According to r2SCAN+rVV10, the reaction Si-O + H2 → Si-H + H-O of one molecule with one Si-O bond in amorphous Zn2SiO4 (at one 1.6 Å bond picked as typical, with the attacked Si bonded to 4 O, and the leaving O to 1 Si and 2 Zn at angles of 96° and 149° to the bond, with the molecule beside it, before it reacts) (remark: a learned potential made the glass) has a Si–O distance for the scissile bond (attacked to departing atom) of 1.60 Å, an interatomic distance from the attacked Si center to the attacking H of the reacting molecule of 3.30 Å, a H(attacking)–H(transferred) distance of 0.75 Å and an O···H distance (leaving atom to transferred atom) of 2.23 Å. According to r2SCAN+rVV10//rev-vdW-DF2, the reaction SiFN(CH3)2* → SiN(CH3)2* + F* on Si-terminated ZrSi2(021) (axes c < a < b) (remark: the same calculation in rev-vdW-DF2 missed its lab check; the barrier may be too low, as DFT didn't follow the whole path) has an activation energy (Ea) relative to the adsorbed reactant state of 0.66 eV. According to DD-RSH-CAM, Pt substituting for Li (PtLi) in ferroelectric LiTaO3 (R3c, #161) (remark: spin-orbit coupling matters here, and is left out; less sure for a partly filled d or f shell; a charge may not be stable; the carriers may be the host's own) has a (+5/+4) defect level above the top of the valence band of 1.22 eV, a (+5/+4) defect level below the bottom of the conduction band of 5.33 eV, a (+4/+3) defect level above the top of the valence band of 1.32 eV and a (+4/+3) defect level below the bottom of the conduction band of 5.22 eV. At the DFT-LDA level, a parallel bilayer of GaSe-type AlSe on GaSe sliding from AbbA BccB to AbbA CaaC stacking (atomic planes listed from the bottom, A/B/C for anions, layers strained to share one in-plane unit cell) (remark: not checked against measurements) shows a peak interlayer shear stress (out of AbbA CaaC stacking) of 275 MPa.